DFT results

crystal	case	method	remark	work function Φ [eV]
TaWS2Te2	nanosheet	r2SCAN+rVV10	doubtful	5.7
VSnSe4	nanosheet	WC	-	5.4
TbLaTe6	nanosheet, isotropic in-plane strain of +1.6%	DFT-PBEsol	-	5.1
CuNiO4	sheet	DFT-PBEsol	-	7.6
YCI	nanosheet, uniaxial ε = +2.25% along the shortest lattice translation	DFT (LDA)	-	4.7
NbSSe	nanosheet, isotropic in-plane strain of +3%	DFT-PBEsol	doubtful	5.9
ZrWSe4	sheet	hybrid DFT (HSE06)	doubtful: this k-mesh is coarse for a metal	5.0
Ti2SSe3	sheet, +0.75% uniaxial strain in its plane, at right angles to a shortest lattice vector	DFT (LDA)	-	5.6
CrNbSe4	nanosheet, isotropic in-plane strain of +1.2%	DFT-PBEsol	-	5.1
HfTi2Se5Te	nanosheet, using the HfZr2Se5Te cell parameters	DFT-PBE	-	5.2
CoPd5Br2	nanosheet	DFT-PBE	-	5.0
TaSnS4	nanosheet, isotropic in-plane strain of +2%	DFT (r2SCAN)	-	5.6
rhenium ditelluride (ReTe2)	nanosheet	DFT (r2SCAN)	-	4.0
TaMoSe4	nanosheet, ε_yy = +2%, other strain components zero, y in-plane and ⊥ shortest lattice vector	SCAN	-	5.6
NbWSe4	nanosheet	WC	-	5.4
ordered Hf0.5Ti0.5Se2	nanosheet, uniaxial ε = +4% along the shortest lattice translation	DFT (LDA)	-	5.6